| crystal | case | functional | remark | result |
|---|---|---|---|---|
| the gas-phase dissociative electron attachment e⁻ + SnMe(NH2)2 → SnMe(NH2)⁻ + NH2 | - | PBE0-D3(BJ)//ωB97X-D3(BJ) | not checked against measurements | thermochemical reaction threshold ΔE(0 K) 1.24 eV |
| a-SiN:H with 20 at.% H (Si44N62H26 model) | reaction Si-N + H2S → Si-SH + H-N of one molecule with one Si-N bond, at one 1.79 Å bond picked for a low transition state, with the attacked Si bonded to 1 H and 3 N, and the leaving N to 1 H and 2 Si at angles of 119° and 126° to the bond | r2SCAN+rVV10 | barely checked against measurements; the glass is a bond-switching model; probably about 0.2 eV too low, to judge by coupled cluster on molecules | ΔE‡ relative to the molecule's lowest minimum beside the bond 0.42 eV |